Crystal; Symmetry; Case; Method; Remark; Result
amorphous Ga2O3; -; "O atom (neighbours Ga at 1.77 Å (which has 4 O), Ga at 1.94 Å (3 O), Ga at 1.95 Å (6 O); 3.23 Å from the defect) at an O vacancy (charge 0; the missing O was bonded to 3 Ga; nearest metals Ga at 1.7 Å, Ga at 1.9 Å, Ga at 3.1 Å, Ga at 3.2 Å and Ga at 3.7 Å)"; LAK ΔSCF on r²SCAN geometries; "not checked against measurements; a learned potential made the glass; includes a lasting rearrangement of the glass"; ΔE_B(O 1s) with respect to the pristine-film O average -0.88 eV
dehydrated amorphous SiO2 with strained, exposed Si sites and 1.4 free OH/nm²; -; "O atom (in CH3O3S; bonded to S; one of 2 alike) of reacted MeSO3H (split into CH3O3S (on Si) and H (on O)), coverage 0.69 per nm²"; r²SCAN ΔSCF on r²SCAN+rVV10 geometries; "not checked against measurements; one small patch, and a learned potential made the glass; the surface is metastable, as it has a lower form; other products may be lower"; "O 1s BE shift (ref. S-bonded O in MeSO3H gas) -0.17 eV; initial-state part of the O 1s shift (relative to O bonded to S in gaseous MeSO3H) 0.70 eV; final-state (screening) part of the O 1s shift (relative to O bonded to S in gaseous MeSO3H) -0.87 eV"
amorphous HfO2 on amorphous In2O3; -; "O atom (bonded to 1 H at 0.97 Å, 2 In at 2.13 to 2.18 Å and 1 Hf at 2.49 Å; bonded to the added H; 0.7 Å into the amorphous In2O3 from the interface) at an O vacancy with added 2 H (charge +4; 2.1 Å into the amorphous In2O3 from the interface) in a stack"; HSE06 ΔSCF; "atoms' shifts narrowly missed their lab check; one small model of the interface; the passivant doesn't stay bonded at the defect"; ΔE_B(O 1s) referenced to the average line position inside the a-In2O3 layer without the defect 2.83 eV
amorphous oxide with a metal composition of In:Ga:Zn = 2:2:1; -; "O atom (of a hydroxyl; neighbours Ga at 2.01 Å (which has 5 O), In at 2.21 Å (7 O), In at 2.46 Å (6 O); H at 0.971 Å; 0.97 Å from the defect) at interstitial H (charge -1; as a hydroxyl; nearest metals Ga at 2.7 Å, Zn at 2.7 Å, In at 2.9 Å, In at 2.9 Å and In at 3.1 Å)"; LAK ΔSCF on r²SCAN geometries; "a learned potential made the glass; metals trap two of the electrons, and in HSE06 such forms are almost never as stable as charge +1; without the cell's charged background, about 0.2 eV higher per unit of positive charge"; ΔE_B(O 1s) with respect to the pristine-film O average 0.98 eV
(100)-oriented orthorhombic Hf0.5Zr0.5O2 on amorphous SiO2; -; "O atom (bonded to 1 Si at 1.63 Å and 1 Zr at 2.02 Å with an angle of 164°; at the interface) in a stack"; r²SCAN ΔSCF on HSE06 geometries; "atoms' shifts narrowly missed their lab check; one small model of the interface; the alloy is an ordered stand-in"; O 1s photoelectron peak shift in binding energy, zeroed at the mean line within the orthorhombic Hf0.5Zr0.5O2 film 0.45 eV
fluorinated (-111) facet of m-HfO2 (θ_F = 18.3 nm⁻²); -; "O atom (bonded to Ru; one of 3 alike) of intact adsorbed RuO4, coverage 0.76 per nm²"; HSE06 ΔSCF on r²SCAN+rVV10 geometries; "not checked against measurements; the surface is metastable, as it has a lower form; a bond of the surface opens; less sure, as electrons probably drifted into a level that the hole pulls down"; O 1s core-level shift with respect to Ru-bound O in gaseous RuO4 -0.07 eV
α-Al2O3; R-3c; As on O's site, charge -1, atom: O with 4 Al at 1.78 to 2.20 Å, 2.8 Å from the defect; HSE06 ΔSCF on r²SCAN geometries; such values missed their lab check; O 1s core-electron binding energy shift (ΔCEBE) relative to the pristine lattice -1.19 eV
amorphous oxide with a metal composition of In:Ga:Zn = 1:1:2; -; "O atom (of a hydroxyl; neighbours Ga at 1.88 Å (which has 4 O), In at 2.15 Å (4 O); H at 0.966 Å; 0.97 Å from the defect) at interstitial H (charge -1; as a hydroxyl; nearest metals Ga at 2.4 Å, In at 2.6 Å, Zn at 2.9 Å, Ga at 3.1 Å and Ga at 3.3 Å)"; r²SCAN ΔSCF; "a learned potential made the glass; metals trap two of the electrons, and in HSE06 such forms are almost never as stable as charge +1; includes a lasting rearrangement of the glass; without the cell's charged background, about 0.2 eV higher per unit of positive charge"; ΔE_B(O 1s) with respect to the pristine-film O average 1.60 eV
IGZO; P2/m; tin–fluorine defect pair (Sn_Ga–F_i), Ga and Zn ordered in rows, charge 0, atom: O with 1 Ga at 1.91 Å, 2 Zn at 2.04 to 2.05 Å and 1 Sn at 2.14 Å, 2.1 Å from the defect; PBEsol ΔSCF on r²SCAN geometries; such values missed their lab check; "O 1s BE shift referenced to the same crystallographic site in the pristine host 0.36 eV; O 1s core-level shift with respect to the site-averaged pristine bulk value 0.46 eV"
SiO2 on Si0.75Ge0.25(110) strained to Si; -; "O atom (bonded to 1 H at 1.00 Å and 2 Si at 1.74 Å; bonded to the added H; 2.6 Å into the amorphous SiO2 from the interface) at interstitial H (charge +1; 3.0 Å into the amorphous SiO2 from the interface) in a stack"; PBEsol ΔSCF on HSE06 geometries; "atoms' shifts narrowly missed their lab check; one small model of the interface"; "ΔE_B(O 1s) relative to the same atom in the defect-free system 3.36 eV; contribution of initial-state effects to the oxygen 1s XPS shift compared with the same atom without the defect 3.24 eV; final-state (screening) contribution to the O 1s binding energy shift relative to the same atom in the defect-free structure 0.12 eV"
fully oxygen-covered TiN(111), with the O adatoms extending the N sublattice and a third of them carrying H; -; "O atom (bonded to O, and to Ti of the surface; accepting an H bond from O; one of 2 alike) of intact adsorbed O3, coverage 1.08 per nm²"; PBEsol ΔSCF on r²SCAN+rVV10 geometries; "not checked against measurements; an idealized termination; at best metastable, as a reacted form is lower; a bond of the surface opens"; O 1s core-level shift vs. O-bonded O in gaseous O3 (adsorbate-free surface work function added to the binding energy) -6.85 eV
amorphous oxide with a metal composition of In:Ga:Zn = 5:1:3; -; O atom (neighbours Zn at 1.91 Å (which has 4 O), Zn at 2.00 Å (4 O), Zn at 2.03 Å (5 O), In at 2.12 Å (5 O)), defect-free, quenched sample 1; HSE06 ΔSCF on r²SCAN geometries; "not checked against measurements; a learned potential made the glass"; ΔE_B(O 1s) with respect to the pristine-film O average 0.12 eV
SiO2/4H-SiC (polar faces); -; "O atom (bonded to 1 C at 1.45 Å and 1 Si at 1.69 Å with an angle of 118°; 4.1 Å from the defect's centre; 0.5 Å into the amorphous SiO2 from the interface at the C face (000-1) of 4H-SiC) at an O vacancy (charge +2; 1.7 Å into the amorphous SiO2 from the interface at the C face (000-1) of 4H-SiC) in a stack"; HSE06 ΔSCF; "atoms' shifts narrowly missed their lab check; one small model of the interface"; ΔE_B(O 1s) referenced to the average line position inside the a-SiO2 layer without the defect 0.41 eV
amorphous ternary oxide containing indium and gallium in a mole ratio of 2 to 1; -; "O atom (neighbours Ga at 1.93 Å (which has 5 O), In at 2.11 Å (6 O), In at 2.18 Å (5 O); 1.87 Å from the defect) at an O vacancy (charge +2; the missing O was bonded to 3 In and 1 Ga; nearest metals Ga at 2.1 Å, In at 2.2 Å, In at 2.6 Å, In at 2.6 Å and Ga at 3.3 Å)"; LAK ΔSCF on r²SCAN geometries; "not checked against measurements; a learned potential made the glass; without the cell's charged background, about 0.2 eV higher per unit of positive charge"; ΔE_B(O 1s) with respect to the pristine-film O average 0.47 eV
amorphous ternary oxide containing gallium and zinc in a mole ratio of 1 to 1; -; "O atom (of a hydroxyl; neighbours Zn at 2.05 Å (which has 4 O), Zn at 2.05 Å (4 O), Ga at 2.19 Å (5 O); H at 0.977 Å; 0.98 Å from the defect) at interstitial H (charge +1; as a hydroxyl; nearest metals Zn at 2.4 Å, Zn at 2.4 Å, Zn at 2.5 Å, Ga at 2.6 Å and Ga at 2.7 Å)"; HSE06 ΔSCF on r²SCAN geometries; "a learned potential made the glass; includes a lasting rearrangement of the glass; without the cell's charged background, about 0.2 eV higher per unit of positive charge"; ΔE_B(O 1s) with respect to the pristine-film O average 1.05 eV
4H-silicon carbide; P6_3mc; carbon–oxygen defect pair (C_i–O_i), 4H polytype, charge +2, on the C site with 4 Si at 1.88 to 1.90 Å, atom: O with 1 C at 1.47 Å and 2 Si at 1.67 to 1.73 Å, part of the defect; r²SCAN ΔSCF; such values missed their lab check; "O 1s BE shift referenced to the oxygen-on-carbon defect with charge +2 0.03 eV; O 1s BE shift due to initial-state effects, relative to the O-on-C defect at q = +2 -0.78 eV; core-hole screening contribution to the O 1s binding-energy shift with respect to substitutional O_C with charge +2 0.81 eV"
AlN(0001) slab with a mixed top termination of 75% Al–NH2 and 25% Al–NH3; -; "O atom (in C5HF6O2, which has no bond to the surface; bonded to C; accepting an H bond from N; one of 2 alike) of reacted hexafluoroacetylacetone (enol) (split into C5HF6O2 (with no bond to the surface) and H (on N)), coverage 1.00 per nm²"; HSE06 ΔSCF on r²SCAN+rVV10 geometries; "not checked against measurements; the slab has an unscreened polarization field; other products may be lower"; core-level O 1s binding-energy shift (relative to O bonded to C in gaseous Hhfac) -4.04 eV
single-layer WSe2 with an amorphous HfO2 overlayer; -; "O atom (bonded to 3 Hf at 2.03 to 2.26 Å; 4.9 Å into the amorphous HfO2 from the interface) in a stack"; PBEsol ΔSCF on HSE06+D3(BJ) geometries; "atoms' shifts narrowly missed their lab check; one small model of the interface"; "O 1s binding energy shift relative to the average inside the amorphous HfO2 -0.27 eV; initial-state O 1s core-level shift with respect to the average line position inside the a-HfO2 -0.30 eV; final-state term of ΔE_B(O 1s) relative to the mean line inside the a-HfO2 0.03 eV"
cubic diamond (carbon); -; aluminum–oxygen defect pair (AlC–OC), charge -1, atom: O with 2 C at 1.40 Å and 1 Al at 1.67 Å, part of the defect; PBEsol ΔSCF on r²SCAN geometries; such values missed their lab check; O 1s core-level binding energy shift relative to interstitial O in charge state 0 0.39 eV
nitrided GeO2 on Ge(001); -; "O atom (bonded to 2 Ge at 1.74 to 1.75 Å with an angle of 132°; 5.0 Å into the amorphous GeO2 from the interface) in a stack"; PBEsol ΔSCF on HSE06 geometries; "atoms' shifts narrowly missed their lab check; one small model of the interface"; "O 1s binding energy shift relative to the average inside the amorphous GeO2 0.04 eV; initial-state O 1s core-level shift with respect to the average line position inside the a-GeO2 -0.01 eV; final-state term of ΔE_B(O 1s) relative to the mean line inside the a-GeO2 0.05 eV"
non-crystalline HfO2 layer over a non-crystalline Al2O3 underlayer; -; "O atom (bonded to 1 Al at 1.80 Å and 2 Hf at 2.01 to 2.27 Å; 4.9 Å from the defect's centre; 1.6 Å into the amorphous HfO2 from the interface) at an O vacancy (charge 0; 1.0 Å into the amorphous Al2O3 from the interface) in a stack"; r²SCAN ΔSCF on HSE06 geometries; "atoms' shifts narrowly missed their lab check; one small model of the interface"; ΔE_B(O 1s) referenced to the average line position inside the a-HfO2 layer without the defect 0.04 eV
SiO2 on Si(001) under 1.5% biaxial compression; -; "O atom (bonded to 2 Si at 1.62 Å with an angle of 158°; 5.6 Å into the amorphous SiO2 from the interface) in a stack"; r²SCAN ΔSCF on HSE06 geometries; "atoms' shifts narrowly missed their lab check; one small model of the interface"; O 1s binding energy shift relative to the average inside the amorphous SiO2 0.02 eV
amorphous oxide with a metal composition of In:Ga:Zn = 2:1:2; -; O atom (of those within 4 Å) whose 1s level changes most at an O vacancy (charge 0); r²SCAN ΔSCF; "not checked against measurements; a learned potential made the glass; some sites may ionize in a larger cell"; "average O 1s chemical shift from the mean oxygen binding energy in the defect-free film (16 sites) 0.00 eV; O 1s core-level binding energy shift relative to the O average in the defect-free film (minimum over 16 sites) -0.49 eV; XPS binding-energy shift of O 1s from the oxygen average in the defect-free film (highest value among 16 sites) 0.49 eV; 1σ of the O 1s CLS (N = 16 sites) 0.27 eV; relative O 1s binding energy (O mean in the defect-free film set to zero), mean across the 4 sites with 2 Ga + 1 Zn coordination 0.13 eV; relative O 1s binding energy (O mean in the defect-free film set to zero), mean across the 4 sites with 2 In + 2 Zn coordination 0.06 eV"
amorphous oxide with a metal composition of In:Ga:Zn = 1:3:2; -; O atom (neighbours Ga at 1.85 Å (which has 4 O), Ga at 1.93 Å (4 O), Ga at 2.05 Å (5 O)), defect-free, quenched sample 2; r²SCAN ΔSCF; "not checked against measurements; a learned potential made the glass"; ΔE_B(O 1s) with respect to the pristine-film O average 0.42 eV